Calculated properties

Calculations on the gas-phase dissociative ionization e⁻ + AlH2(PH3) → AlH(PH3)⁺ + H + 2 e⁻ with B2GP-PLYP-D3(BJ)//ωB97X-D3(BJ) (remark: not checked against measurements) yield a thermochemical threshold at 0 K of 9.18 eV.
Calculations on the gas-phase dissociative electron attachment e⁻ + SnMe3(OAc) → SnMe3 + OAc⁻ with ωB97M-V//ωB97X-D3(BJ) (remark: not checked against measurements) yield a thermochemical threshold at 0 K of 0.99 eV.
Calculations on the gas-phase dissociative electron attachment e⁻ + IrCp(C4H6) → IrCp⁻ + 1,3-C4H6 (ligand: butadiene) with B2GP-PLYP-D3(BJ)//ωB97X-D3(BJ) (remark: not checked against measurements) yield a thermochemical threshold at 0 K of 3.88 eV.
With ωB97M-V//ωB97X-D3(BJ), we obtain for the gas-phase dissociative electron attachment e⁻ + SnH(vinyl) → Sn(vinyl)⁻ + H (remark: not checked against measurements) a thermochemical threshold at 0 K of 1.63 eV.
With B2GP-PLYP-D3(BJ)//ωB97X-D3(BJ), we obtain for the gas-phase dissociative electron attachment e⁻ + BH2(SiMe3) → BH2 + SiMe3⁻ (remark: not checked against measurements) a thermochemical threshold at 0 K of 2.85 eV.
With B2GP-PLYP-D3(BJ)//ωB97X-D3(BJ), we obtain for the gas-phase dissociative electron attachment e⁻ + V(NMe2)4 → V(NMe2)3 + NMe2⁻ (remark: not checked against measurements) a thermochemical threshold at 0 K of 2.88 eV.
Calculations on the gas-phase DEA reaction MoFCl5 + e⁻ → MoFCl4 + Cl⁻ with ωB97M-V//ωB97X-D3(BJ) (remark: not checked against measurements; far from the other functionals) yield a thermochemical threshold at 0 K of -2.60 eV.
With r²SCAN-D4//ωB97X-D3(BJ), we obtain for the gas-phase dissociative ionization e⁻ + SnH2Me2 → SnHMe2⁺ + H + 2 e⁻ (remark: not checked against measurements) a thermochemical threshold at 0 K of 9.89 eV.
With PBE0-D3(BJ)//ωB97X-D3(BJ), we obtain for the gas-phase dissociative ionization e⁻ + nBuNH2 → nPr⁺ (rearranged) + CH2NH2 + 2 e⁻ (parent molecule: butylamine) a thermochemical threshold at 0 K of 10.49 eV.
With PBE0-D3(BJ)//ωB97X-D3(BJ), we obtain for the electron-induced loss of a singly charged fluorine cation from gas-phase CHFI leaving neutral CHI and 2 free electrons (remark: not checked against measurements; a ground state's spin is unsure) a thermochemical threshold at 0 K of 22.46 eV.
With B2GP-PLYP-D3(BJ)//ωB97X-D3(BJ), we obtain for electron-impact ion-pair formation from gas-phase SnCl2(OH) yielding SnCl2⁺ and OH⁻ (remark: not checked against measurements) a thermochemical threshold at 0 K of 10.00 eV.
Calculations on the gas-phase dissociative ionization e⁻ + NEtMe → NEt⁺ (rearranged) + CH3 + 2 e⁻ (parent molecule: ethylmethylaminyl radical) with B2GP-PLYP-D3(BJ)//ωB97X-D3(BJ) (remark: not checked against measurements) yield a thermochemical threshold at 0 K of 9.94 eV.